[B3LYP] Y3Sc4InN8 (space group Pmmm): theoretical HOMO-LUMO energy gap ΔEHL = 1.721 eV
[r²SCAN+D3(BJ)] InGa2Al3N6 (space group P31m): ε(0) = 9.2